Relaxed structures from a DFT study of a Si vacancy near the interface of Al2O3 on 4H-SiC(0001)

They can include metastable forms and reference structures, such as a clean host or a free molecule. Learned potentials proposed many of the starting structures, and made any amorphous part.

A periodic cell (Al50C75H4O81Si74, net moment 2 μB), relaxed in HSE06:
284
Lattice="11.0974 0 0 -0.4268 11.0892 0 0.2194 0.2714 24.2736" pbc="T T T"
C 8.153 0.778 0.139
C 10.306 3.064 0.234
C 7.297 3.73 0.224
C 4.269 4.417 0.19
C 6.468 6.64 0.231
C 0.419 8.192 0.211
C 5.565 9.609 0.195
C 0.04 0.074 0.293
C 5.157 1.498 0.339
C 3.413 7.499 0.296
C 8.661 8.898 0.255
C 2.573 10.461 0.289
C 2.203 2.316 0.389
C 1.275 5.217 0.374
C 9.444 5.963 0.433
Si 6.461 0.244 0.83
Si 8.585 2.504 0.808
Si 4.724 6.174 0.78
Si 6.878 8.386 0.8
Si 0.444 1.824 0.893
Si 5.593 3.25 0.864
Si 7.715 5.436 0.914
Si 1.685 6.998 0.876
Si 3.903 9.193 0.924
Si 0.857 9.884 0.892
Si 8.983 10.666 0.865
Si 3.479 1.049 1.014
Si 2.621 4.037 1.012
Si 9.894 7.686 0.994
Si 10.689 4.724 1.061
C 8.578 2.509 2.743
C 4.724 6.21 2.714
C 6.891 8.433 2.716
C 6.443 0.275 2.757
C 0.48 1.794 2.785
C 5.593 3.25 2.769
C 7.718 5.467 2.801
C 1.731 6.954 2.78
C 9.859 7.7 2.849
C 3.874 9.185 2.795
C 0.9 9.916 2.782
C 9.008 10.661 2.761
C 3.468 1.033 2.863
C 2.607 4.01 2.856
C 10.7 4.729 2.889
Si 1.743 0.549 3.431
Si 9.857 1.298 3.401
Si 6.874 2.002 3.396
Si 8.978 4.228 3.441
Si 6.007 4.98 3.395
Si 3.033 5.749 3.417
Si 8.136 7.206 3.425
Si 5.176 7.935 3.364
Si 2.169 8.68 3.417
Si 10.284 9.435 3.42
Si 7.304 10.153 3.387
Si 3.902 2.774 3.452
Si 0.898 3.504 3.466
Si 0.037 6.47 3.459
Si 4.327 10.867 3.473
C 1.751 0.558 5.316
C 9.866 1.313 5.298
C 6.864 1.992 5.318
C 3.897 2.763 5.331
C 0.904 3.517 5.339
C 8.988 4.25 5.325
C 6.018 4.976 5.286
C 3.035 5.744 5.306
C 0.025 6.471 5.326
C 8.128 7.235 5.329
C 5.183 7.929 5.264
C 2.151 8.675 5.305
C 10.285 9.446 5.302
C 7.31 10.168 5.279
C 4.304 10.828 5.401
Si 3.464 1.031 5.948
Si 0.477 1.794 5.943
Si 8.569 2.527 5.935
Si 5.61 3.256 5.932
Si 2.618 4.015 5.939
Si 10.705 4.749 5.945
Si 7.714 5.502 5.93
Si 4.759 6.216 5.906
Si 1.729 6.958 5.925
Si 9.848 7.723 5.927
Si 0.893 9.925 5.928
Si 9.011 10.679 5.918
Si 6.451 0.25 5.977
Si 6.848 8.487 5.956
Si 3.855 9.04 6.012
C 3.472 1.072 7.819
C 0.495 1.818 7.825
C 8.579 2.565 7.817
C 5.628 3.26 7.814
C 2.627 4.043 7.821
C 10.722 4.779 7.825
C 7.722 5.561 7.806
C 4.766 6.255 7.78
C 1.739 6.997 7.794
C 9.853 7.748 7.797
C 0.879 9.944 7.803
C 9.026 10.711 7.797
C 6.482 0.158 7.888
C 6.795 8.643 7.878
Si 3.477 7.569 8.249
Si 8.172 0.827 8.442
Si 5.2 1.506 8.439
Si 10.298 3.049 8.436
Si 4.343 4.529 8.432
Si 9.439 6.033 8.441
Si 6.441 6.821 8.444
Si 0.463 8.227 8.433
Si 8.588 8.999 8.435
Si 10.729 11.182 8.439
Si 2.208 2.32 8.455
Si 7.317 3.829 8.454
Si 1.343 5.273 8.454
Si 2.547 10.473 8.48
C 6.042 9.839 8.569
C 5.712 9.766 10.093
C 3.495 7.579 10.188
C 8.179 0.86 10.32
C 5.198 1.611 10.296
C 10.307 3.053 10.312
C 4.351 4.562 10.324
C 9.47 6.056 10.312
C 6.48 6.777 10.309
C 0.49 8.233 10.319
C 8.612 8.998 10.3
C 10.754 11.175 10.323
C 2.225 2.348 10.363
C 7.346 3.857 10.366
C 1.357 5.284 10.361
C 2.606 10.506 10.363
Si 3.978 9.29 10.782
Si 6.471 0.378 10.912
Si 0.501 1.822 10.899
Si 8.596 2.574 10.89
Si 5.646 3.333 10.907
Si 2.653 4.076 10.94
Si 10.71 4.793 10.942
Si 4.763 6.332 10.861
Si 1.8 7.032 10.886
Si 9.873 7.776 10.948
Si 6.904 8.499 10.932
Si 9.027 10.71 10.899
Si 3.512 1.128 10.957
Si 7.785 5.614 11.014
Si 0.922 9.932 10.97
H 4.663 6.364 12.347
H 0.528 1.77 12.373
O 4.077 9.423 12.405
O 10.571 4.695 12.525
O 1.884 7.003 12.537
O 6.909 8.395 12.534
O 9.089 10.761 12.534
O 6.305 0.463 12.557
O 3.698 1.201 12.635
O 8.491 2.493 12.555
O 5.652 3.241 12.58
O 2.824 4.051 12.629
O 7.939 5.808 12.633
O 9.734 7.937 12.601
O 0.877 9.704 12.615
Al 4.39 10.867 13.381
Al 4.097 2.913 13.527
Al 8.06 7.47 13.512
Al 6.945 2.348 13.71
Al 9.413 4.041 13.669
Al 1.863 8.407 13.714
Al 10.11 9.438 13.685
Al 9.589 1.028 13.761
Al 2.59 5.324 13.99
O 10.379 2.581 14.141
O 10.474 11.087 14.429
O 2.707 9.98 14.509
O 7.987 1.03 14.604
O 5.191 1.945 14.614
O 7.773 3.769 14.565
O 8.633 8.938 14.601
O 3.967 4.347 14.75
O 2.799 6.989 14.722
O 0.392 8.703 14.781
Al 1.102 10.969 14.836
O 2.042 1.583 14.902
O 1.292 4.473 14.989
Al 0.74 2.723 15.091
O 9.805 5.177 15.053
O 5.158 10.468 15.076
O 7.656 6.812 15.215
Al 8.009 5.133 15.691
Al 6.694 11.172 15.761
Al 0.16 5.432 15.995
Al 3.815 9.569 15.976
Al 4.742 1.349 16.209
Al 8.139 8.367 16.209
Al 4.454 4.349 16.443
Al 2.827 7.12 16.483
O 0.962 6.847 16.643
Al 0.355 8.577 16.619
O 0.588 10.61 16.601
O 10.967 2.338 16.654
O 6.226 4.337 16.773
O 4.527 7.968 16.775
O 2.304 8.835 16.811
O 6.394 1.351 16.884
O 7.348 9.995 16.89
O 3.466 11.07 16.943
O 4.04 2.725 17.129
O 9.686 8.434 17.15
O 8.898 5.045 17.311
O 3.252 5.497 17.271
Al 0.248 0.876 17.553
O 0.355 4.653 17.645
Al 6.85 2.912 17.694
O 7.28 7.421 17.697
Al 10.041 3.527 17.762
Al 1.948 10.394 17.811
O 8.531 2.591 18.087
Al 5.616 7.752 18.174
O 1.859 1.035 18.359
Al 1.88 5.13 18.424
Al 8.633 6.457 18.351
O 9.666 11.189 18.546
Al 3.27 2.071 18.576
O 0.572 9.021 18.617
Al 7.108 10.283 18.675
O 5.535 9.443 18.88
Al 9.888 9.05 18.979
O 2.369 3.51 19.207
O 10.621 2.593 19.259
O 2.717 9.926 19.301
Al 9.149 1.423 19.402
O 6.159 3.43 19.363
O 9.805 7.219 19.419
O 7.364 0.782 19.544
O 4.594 1.147 19.476
O 5.347 6.436 19.504
O 8.179 9.286 19.613
O 1.693 6.396 19.685
Al 4.305 10.428 19.676
O 8.121 5.495 19.76
Al 1.77 8.398 19.841
Al 6.466 5.093 19.941
Al 1 2.816 20.135
Al 5.908 2.023 20.458
O 3.343 8.086 20.649
Al 9.419 6.276 20.924
O 10.193 9.671 20.964
O 1.514 1.342 21.053
Al 4.422 6.861 21.054
O 9.603 1.119 21.208
O 0.676 4.158 21.21
Al 1.505 5.79 21.434
Al 8.499 9.172 21.414
O 4.49 10.291 21.439
O 1.355 9.107 21.52
Al 10.72 11.323 21.504
O 4.412 2.525 21.612
O 3.422 5.442 21.613
O 11.023 6.833 21.729
O 8.271 7.382 21.717
O 7.197 2.318 21.795
O 6.439 5.127 21.781
O 5.714 7.85 21.857
O 9.239 4.683 22.02
O 7.244 10.336 21.977
Al 2.977 1.419 22.147
Al 3.01 9.307 22.064
Al 8.244 0.919 22.393
Al 7.649 3.939 22.527
Al -0.02 8.517 22.528
Al 5.729 9.568 22.504
Al 3.942 4.04 22.633
Al 6.876 6.765 22.575
Al 10.83 4.207 22.75
O 9.345 9.136 23.131
O 2.76 10.945 23.063
O 0.378 0.339 23.154
O 2.616 2.79 23.207
O 1.219 5.251 23.235
O 3.529 8.051 23.162
H 5.349 1.759 23.519
H 9.712 6.282 23.619

A periodic cell (Al50C75H4O81Si74, charge -1, net moment 3 μB), relaxed in HSE06:
284
Lattice="11.0974 0 0 -0.4268 11.0892 0 0.2194 0.2714 24.2736" pbc="T T T"
C 8.166 0.79 0.124
C 10.316 3.076 0.226
C 7.303 3.739 0.216
C 4.27 4.432 0.181
C 6.475 6.649 0.228
C 0.426 8.201 0.208
C 5.575 9.62 0.183
C 0.046 0.084 0.289
C 5.163 1.512 0.319
C 3.42 7.51 0.277
C 8.668 8.905 0.255
C 2.577 10.473 0.272
C 2.204 2.331 0.374
C 1.28 5.23 0.369
C 9.45 5.972 0.429
Si 6.473 0.259 0.812
Si 8.597 2.514 0.799
Si 4.728 6.186 0.776
Si 6.884 8.395 0.8
Si 0.449 1.834 0.89
Si 5.596 3.264 0.852
Si 7.721 5.441 0.91
Si 1.694 7.009 0.872
Si 3.91 9.204 0.908
Si 0.863 9.893 0.889
Si 8.991 10.674 0.862
Si 3.479 1.066 0.989
Si 2.625 4.05 1.009
Si 9.904 7.694 0.995
Si 10.697 4.735 1.061
C 6.461 0.293 2.723
C 8.594 2.517 2.723
C 4.728 6.221 2.707
C 6.899 8.433 2.712
C 3.463 1.055 2.828
C 0.483 1.799 2.78
C 5.593 3.268 2.75
C 7.724 5.465 2.789
C 1.742 6.963 2.773
C 9.876 7.703 2.843
C 3.881 9.202 2.775
C 0.905 9.922 2.775
C 9.015 10.663 2.755
C 2.609 4.022 2.851
C 10.71 4.738 2.888
Si 1.748 0.553 3.424
Si 9.86 1.298 3.399
Si 6.885 2.027 3.366
Si 3.905 2.785 3.441
Si 8.988 4.23 3.439
Si 6.01 4.994 3.396
Si 3.04 5.758 3.423
Si 8.154 7.198 3.41
Si 5.178 7.946 3.364
Si 2.178 8.688 3.414
Si 10.292 9.437 3.425
Si 7.308 10.158 3.382
Si 4.336 10.907 3.417
Si 0.902 3.507 3.467
Si 0.054 6.476 3.469
C 1.755 0.554 5.308
C 9.863 1.298 5.295
C 6.878 2.034 5.26
C 3.897 2.777 5.319
C 0.907 3.508 5.337
C 9.002 4.242 5.32
C 6.014 4.997 5.29
C 3.041 5.743 5.311
C 0.055 6.472 5.339
C 8.157 7.206 5.289
C 5.172 7.948 5.265
C 2.182 8.686 5.295
C 10.293 9.438 5.308
C 7.304 10.161 5.272
C 4.32 10.907 5.293
Si 6.452 0.297 5.916
Si 3.468 1.044 5.932
Si 0.474 1.78 5.94
Si 8.571 2.518 5.933
Si 5.611 3.268 5.926
Si 2.618 4.013 5.942
Si 10.715 4.743 5.949
Si 7.724 5.489 5.931
Si 4.749 6.237 5.934
Si 9.859 7.71 5.936
Si 6.867 8.446 5.925
Si 3.906 9.184 5.935
Si 0.908 9.915 5.939
Si 9.002 10.66 5.926
Si 1.765 6.969 5.954
C 6.475 0.443 7.74
C 3.459 1.054 7.811
C 0.479 1.782 7.819
C 8.579 2.52 7.818
C 5.604 3.281 7.811
C 2.614 4.009 7.824
C 10.718 4.74 7.827
C 7.735 5.48 7.811
C 4.748 6.231 7.82
C 1.765 6.949 7.835
C 9.876 7.712 7.811
C 6.977 8.337 7.755
C 3.761 9.149 7.771
C 0.904 9.917 7.82
C 9.005 10.663 7.807
Si 8.129 0.776 8.443
Si 5.173 1.532 8.427
Si 2.191 2.282 8.443
Si 10.282 3.009 8.431
Si 4.327 4.508 8.438
Si 9.437 5.994 8.442
Si 0.484 8.184 8.449
Si 8.565 8.943 8.447
Si 10.717 11.137 8.432
Si 7.312 3.774 8.452
Si 1.329 5.232 8.458
Si 6.454 6.724 8.465
Si 3.483 7.471 8.463
Si 2.628 10.422 8.457
C 8.12 0.788 10.338
C 5.171 1.563 10.299
C 10.272 2.994 10.309
C 4.326 4.5 10.333
C 9.46 6.005 10.316
C 0.488 8.171 10.345
C 8.577 8.94 10.324
C 10.723 11.125 10.315
C 2.195 2.29 10.353
C 7.323 3.798 10.37
C 1.328 5.213 10.364
C 6.47 6.7 10.352
C 3.457 7.452 10.361
C 2.604 10.436 10.361
C 5.589 9.666 10.63
Si 3.485 1.075 10.949
Si 0.471 1.769 10.892
Si 8.559 2.505 10.884
Si 5.617 3.277 10.913
Si 2.626 4.013 10.939
Si 10.69 4.729 10.939
Si 4.764 6.23 10.946
Si 0.903 9.894 10.944
Si 8.994 10.658 10.903
Si 6.408 0.327 10.994
Si 7.792 5.537 11.034
Si 1.757 6.928 10.963
Si 9.863 7.728 10.954
Si 6.885 8.414 11.017
Si 3.864 9.177 10.972
H 0.495 1.723 12.368
H 4.727 6.192 12.438
O 10.583 4.644 12.522
O 9.08 10.732 12.541
O 3.619 1.177 12.629
O 8.443 2.443 12.552
O 5.605 3.214 12.59
O 2.78 4.031 12.624
O 1.839 6.88 12.63
O 9.772 7.887 12.613
O 6.956 8.228 12.616
O 3.684 9.279 12.643
O 0.872 9.701 12.594
O 6.195 0.485 12.654
O 8.037 5.663 12.672
Al 4.028 2.93 13.539
Al 4.232 10.888 13.487
Al 9.329 4.087 13.629
Al 8.16 7.393 13.562
Al 2.043 8.519 13.645
Al 9.564 1.04 13.748
Al 6.891 2.295 13.697
Al 10.175 9.439 13.669
Al 2.547 5.436 13.915
O 10.315 2.613 14.135
O 10.461 11.115 14.424
O 7.968 1.012 14.61
O 5.096 1.932 14.629
O 7.718 3.736 14.58
O 8.734 8.878 14.621
O 2.719 10.179 14.625
O 3.928 4.401 14.727
O 2.884 7.094 14.722
O 0.501 8.806 14.769
O 1.994 1.659 14.908
Al 1.072 11.032 14.878
O 1.264 4.548 14.952
O 9.758 5.195 15.045
Al 0.69 2.798 15.052
O 5.145 10.475 15.147
O 7.646 6.802 15.247
Al 7.953 5.109 15.704
Al 6.681 11.185 15.785
Al 0.133 5.481 15.963
Al 3.812 9.624 16.068
Al 4.725 1.371 16.243
Al 8.157 8.373 16.215
Al 4.428 4.388 16.411
Al 2.83 7.165 16.474
O 10.946 2.395 16.644
O 0.96 6.893 16.599
Al 0.373 8.624 16.586
O 0.572 10.664 16.635
O 6.21 4.374 16.763
O 4.521 8.011 16.83
O 6.387 1.385 16.891
O 2.303 8.881 16.857
O 7.365 10.011 16.896
O 4.037 2.77 17.136
O 3.469 11.119 17.051
O 9.708 8.46 17.156
O 8.873 5.056 17.314
O 3.239 5.536 17.262
Al 0.225 0.942 17.555
O 0.335 4.712 17.631
Al 6.838 2.948 17.689
Al 10.027 3.571 17.75
O 7.287 7.449 17.716
Al 1.91 10.436 17.866
O 8.517 2.627 18.09
Al 5.624 7.783 18.202
O 1.83 1.094 18.386
Al 1.868 5.167 18.408
Al 8.628 6.465 18.355
O 9.646 11.239 18.541
Al 3.265 2.106 18.575
O 0.578 9.06 18.638
Al 7.129 10.309 18.681
O 5.547 9.482 18.893
Al 9.897 9.05 18.974
O 10.613 2.636 19.248
O 2.362 3.551 19.199
Al 9.14 1.465 19.399
O 6.154 3.46 19.363
O 9.81 7.225 19.416
O 2.693 9.993 19.36
O 7.365 0.808 19.55
O 4.59 1.188 19.488
O 5.356 6.46 19.517
O 8.196 9.303 19.616
O 1.69 6.428 19.683
Al 4.306 10.467 19.674
O 8.124 5.507 19.766
Al 1.779 8.417 19.845
Al 6.467 5.115 19.948
Al 0.999 2.84 20.118
Al 5.908 2.053 20.459
O 3.375 8.121 20.614
Al 9.422 6.287 20.924
O 10.207 9.696 20.968
O 1.507 1.372 21.052
Al 4.426 6.888 21.066
O 9.607 1.155 21.203
O 0.677 4.179 21.202
Al 1.501 5.81 21.43
Al 8.516 9.188 21.416
O 4.509 10.318 21.439
Al 11.143 0.264 21.5
O 1.368 9.079 21.529
O 4.412 2.557 21.613
O 3.42 5.469 21.608
O 11.016 6.842 21.731
O 8.276 7.398 21.71
O 7.199 2.339 21.79
O 6.443 5.146 21.784
O 5.727 7.873 21.857
O 9.243 4.695 22.017
Al 3.025 9.328 22.047
O 7.262 10.356 21.97
Al 2.975 1.445 22.137
Al 8.251 0.94 22.386
Al 7.653 3.957 22.526
Al -0.013 8.525 22.535
Al 5.747 9.591 22.496
Al 3.934 4.065 22.63
Al 6.884 6.784 22.576
Al 10.837 4.222 22.747
O 2.754 10.963 23.042
O 0.376 0.345 23.149
O 3.533 8.054 23.138
O 9.352 9.139 23.131
O 2.602 2.818 23.192
O 1.224 5.268 23.229
H 5.357 1.779 23.5
H 9.721 6.291 23.616

A periodic cell (Al50C75H4O81Si74, charge -1, net moment 1 μB), relaxed in HSE06:
284
Lattice="11.0974 0 0 -0.4268 11.0892 0 0.2194 0.2714 24.2736" pbc="T T T"
C 8.168 0.791 0.123
C 10.319 3.078 0.225
C 7.305 3.741 0.214
C 4.272 4.435 0.18
C 6.477 6.65 0.227
C 0.427 8.203 0.207
C 5.577 9.622 0.183
C 0.047 0.086 0.288
C 5.165 1.514 0.319
C 3.422 7.513 0.277
C 8.669 8.906 0.256
C 2.579 10.476 0.27
C 2.206 2.333 0.373
C 1.282 5.232 0.368
C 9.452 5.974 0.429
Si 6.476 0.261 0.808
Si 8.6 2.517 0.795
Si 5.597 3.267 0.849
Si 4.73 6.188 0.774
Si 6.885 8.396 0.798
Si 0.451 1.836 0.889
Si 7.723 5.443 0.908
Si 1.695 7.011 0.871
Si 3.911 9.206 0.906
Si 0.865 9.895 0.886
Si 8.992 10.676 0.86
Si 3.481 1.069 0.987
Si 2.627 4.052 1.007
Si 9.906 7.696 0.994
Si 10.699 4.737 1.06
C 6.463 0.296 2.722
C 8.597 2.521 2.72
C 5.594 3.271 2.748
C 4.729 6.224 2.707
C 6.9 8.435 2.712
C 3.465 1.058 2.827
C 0.485 1.802 2.78
C 7.726 5.467 2.788
C 1.744 6.965 2.773
C 9.878 7.705 2.843
C 3.882 9.204 2.775
C 0.907 9.924 2.774
C 9.017 10.665 2.754
C 2.611 4.025 2.85
C 10.713 4.74 2.887
Si 1.75 0.556 3.423
Si 9.862 1.3 3.398
Si 6.888 2.033 3.358
Si 3.907 2.788 3.44
Si 8.991 4.233 3.438
Si 6.011 4.997 3.395
Si 3.041 5.76 3.422
Si 8.157 7.2 3.408
Si 5.179 7.948 3.362
Si 2.179 8.69 3.412
Si 10.294 9.439 3.424
Si 7.311 10.16 3.376
Si 4.336 10.91 3.413
Si 0.904 3.51 3.467
Si 0.056 6.478 3.468
C 1.757 0.556 5.307
C 9.865 1.301 5.294
C 6.882 2.045 5.253
C 3.899 2.779 5.318
C 0.909 3.511 5.337
C 9.004 4.247 5.319
C 6.016 5.002 5.289
C 3.043 5.746 5.311
C 0.057 6.474 5.339
C 8.16 7.208 5.289
C 5.174 7.952 5.265
C 2.182 8.688 5.295
C 10.295 9.441 5.307
C 7.307 10.164 5.269
C 4.322 10.91 5.291
Si 6.457 0.309 5.886
Si 3.469 1.048 5.933
Si 0.477 1.783 5.941
Si 8.575 2.523 5.931
Si 5.611 3.274 5.924
Si 2.619 4.016 5.943
Si 7.725 5.491 5.933
Si 4.751 6.239 5.936
Si 9.863 7.712 5.938
Si 6.872 8.447 5.915
Si 3.905 9.185 5.925
Si 0.909 9.918 5.941
Si 9.006 10.663 5.926
Si 10.717 4.745 5.95
Si 1.766 6.97 5.957
C 6.495 0.505 7.708
C 6.999 8.324 7.747
C 3.461 1.054 7.811
C 0.481 1.783 7.819
C 8.581 2.526 7.816
C 5.607 3.287 7.809
C 2.616 4.011 7.824
C 10.72 4.743 7.827
C 7.737 5.484 7.812
C 4.75 6.236 7.821
C 1.765 6.949 7.835
C 9.879 7.713 7.812
C 3.733 9.143 7.763
C 0.904 9.918 7.82
C 9.007 10.664 7.806
Si 5.164 1.548 8.437
Si 2.192 2.285 8.447
Si 10.286 3.012 8.434
Si 4.327 4.513 8.443
Si 9.439 5.995 8.448
Si 10.719 11.139 8.437
Si 8.149 0.786 8.453
Si 7.314 3.778 8.457
Si 1.33 5.232 8.462
Si 6.454 6.72 8.48
Si 3.481 7.465 8.478
Si 0.486 8.185 8.455
Si 8.576 8.945 8.461
Si 2.62 10.427 8.472
C 8.12 0.785 10.339
C 5.173 1.559 10.3
C 10.272 2.993 10.309
C 4.327 4.498 10.334
C 9.46 6.005 10.319
C 0.489 8.171 10.348
C 8.576 8.94 10.33
C 10.724 11.125 10.316
C 2.195 2.29 10.354
C 7.324 3.797 10.37
C 1.328 5.213 10.366
C 6.47 6.702 10.359
C 3.458 7.452 10.367
C 2.606 10.435 10.367
C 5.585 9.663 10.575
Si 0.472 1.768 10.895
Si 8.557 2.502 10.886
Si 5.618 3.273 10.916
Si 2.626 4.013 10.941
Si 10.69 4.728 10.942
Si 0.906 9.894 10.948
Si 8.994 10.656 10.907
Si 6.399 0.287 10.99
Si 3.487 1.072 10.952
Si 7.791 5.54 11.039
Si 4.765 6.231 10.951
Si 1.76 6.929 10.967
Si 9.86 7.73 10.958
Si 6.854 8.44 11.022
Si 3.901 9.184 10.972
H 0.496 1.724 12.37
H 4.725 6.187 12.443
O 10.584 4.638 12.524
O 9.085 10.733 12.544
O 3.619 1.176 12.631
O 8.445 2.442 12.551
O 5.603 3.217 12.59
O 2.78 4.03 12.624
O 1.838 6.877 12.634
O 9.778 7.882 12.617
O 6.965 8.216 12.618
O 3.664 9.274 12.649
O 0.868 9.704 12.597
O 6.201 0.509 12.658
O 8.044 5.653 12.676
Al 4.029 2.93 13.541
Al 4.238 10.882 13.482
Al 9.323 4.081 13.627
Al 8.165 7.39 13.562
Al 2.058 8.524 13.639
Al 6.886 2.274 13.685
Al 10.183 9.436 13.671
Al 9.567 1.035 13.754
Al 2.549 5.438 13.915
O 10.316 2.609 14.135
O 10.464 11.112 14.43
O 7.973 1.006 14.614
O 5.095 1.933 14.631
O 7.716 3.726 14.58
O 8.742 8.874 14.624
O 2.723 10.184 14.633
O 3.928 4.401 14.726
O 2.89 7.093 14.722
O 0.51 8.806 14.769
O 1.994 1.658 14.911
Al 1.076 11.03 14.879
O 1.266 4.547 14.952
O 9.758 5.187 15.046
Al 0.69 2.798 15.051
O 5.148 10.475 15.149
O 7.651 6.798 15.249
Al 7.952 5.101 15.7
Al 6.685 11.181 15.787
Al 0.134 5.48 15.96
Al 3.814 9.624 16.069
Al 4.727 1.366 16.242
Al 8.162 8.37 16.214
Al 4.429 4.386 16.409
Al 2.834 7.163 16.473
O 10.947 2.394 16.645
O 0.962 6.89 16.599
Al 0.377 8.622 16.582
O 0.575 10.661 16.637
O 6.211 4.373 16.763
O 4.524 8.011 16.83
O 6.388 1.381 16.893
O 2.306 8.878 16.862
O 7.369 10.008 16.899
O 4.039 2.768 17.135
O 3.473 11.117 17.058
O 9.712 8.458 17.156
O 8.871 5.05 17.314
O 3.242 5.535 17.262
Al 0.227 0.939 17.552
O 0.334 4.711 17.63
Al 6.84 2.946 17.684
Al 10.027 3.569 17.748
O 7.291 7.448 17.718
Al 1.912 10.434 17.869
O 8.518 2.623 18.088
Al 5.628 7.783 18.199
O 1.83 1.094 18.387
Al 1.869 5.167 18.404
Al 8.63 6.46 18.353
O 9.649 11.239 18.543
Al 3.267 2.105 18.572
O 0.58 9.059 18.642
Al 7.132 10.308 18.682
O 5.551 9.48 18.895
Al 9.9 9.045 18.969
O 2.364 3.551 19.197
O 10.611 2.64 19.251
Al 9.143 1.466 19.398
O 6.158 3.458 19.361
O 9.811 7.222 19.414
O 2.694 9.994 19.364
O 4.591 1.189 19.49
O 5.359 6.458 19.515
O 7.366 0.806 19.554
O 8.202 9.304 19.617
O 1.692 6.427 19.683
Al 4.308 10.468 19.67
O 8.127 5.504 19.767
Al 1.782 8.415 19.844
Al 6.469 5.113 19.945
Al 1 2.839 20.114
Al 5.914 2.05 20.454
O 3.378 8.119 20.613
Al 9.424 6.286 20.923
O 10.211 9.694 20.976
O 1.509 1.373 21.053
Al 4.429 6.886 21.06
O 9.609 1.153 21.203
O 0.681 4.178 21.202
Al 1.504 5.81 21.427
Al 8.518 9.188 21.416
O 4.511 10.318 21.437
Al 11.146 0.264 21.499
O 1.372 9.076 21.53
O 4.416 2.557 21.614
O 3.422 5.47 21.607
O 11.017 6.841 21.731
O 8.279 7.397 21.71
O 7.201 2.339 21.791
O 6.445 5.145 21.783
O 5.729 7.871 21.856
O 9.245 4.694 22.017
Al 3.029 9.328 22.043
O 7.264 10.355 21.972
Al 2.979 1.447 22.134
Al 8.253 0.94 22.383
Al 7.656 3.957 22.523
Al -0.013 8.527 22.53
Al 5.747 9.589 22.494
Al 3.938 4.066 22.627
Al 6.886 6.783 22.574
Al 10.84 4.222 22.744
O 2.757 10.965 23.041
O 0.378 0.347 23.149
O 3.538 8.06 23.14
O 9.352 9.138 23.133
O 2.605 2.818 23.191
O 1.227 5.27 23.228
H 5.358 1.781 23.499
H 9.724 6.293 23.615
